Computed values

cubic Rh3 Sb1 (No. 221), +1.2% biaxial strain parallel to (001) | PBEsol+SOC | lowest optical phonon at the zone centre (negative if imaginary) 113.6 cm⁻¹
orthorhombic In1 Ti2 (No. 63) | PET-OMat-S (machine-learned potential) | lowest optical phonon at the zone centre (negative if imaginary) 28.13 cm⁻¹
tetragonal Ge2 Nb1 Ti1 Zr2 (No. 115) | PBEsol | lowest optical phonon at the zone centre (negative if imaginary) 118.8 cm⁻¹ | resistivity from phonons at 300 K (in the basal plane) 26.98 μΩ cm | resistivity from phonons at 300 K (along c) 42.28 μΩ cm | electron-phonon coupling constant λ 0.325 | electrons' mean free path at 300 K 5.479 nm
trigonal ordered Sn₀.₂₅Ge₀.₆₂₅Si₀.₁₂₅ (No. 156) | GFN1-xTB (tight binding) | lowest optical phonon at the zone centre (negative if imaginary) 30.09 cm⁻¹
trigonal ordered Hf₀.₈Ti₀.₂S₁.₂Se₀.₈ (No. 156), uniaxial strain ε = +1% along [11̄00] | rVV10 | lowest optical phonon at the zone centre (negative if imaginary) 12.74 cm⁻¹
monoclinic Se3 Ta2 (No. 11) | r2SCAN | lowest optical phonon at the zone centre (negative if imaginary) 70.01 cm⁻¹
tetragonal ordered Hf₀.₅Zr₀.₅O₂ (No. 115), +4.5% shear deformation between [001] and [110] | PBEsol | lowest optical phonon at the zone centre (negative if imaginary) 104.3 cm⁻¹ | lattice thermal conductivity along the c axis at 300 K 3.164 W/(m K)
cubic perovskite BaSiO₃ (No. 221) | B3PW91 | lowest optical phonon at the zone centre (negative if imaginary) -101.2 cm⁻¹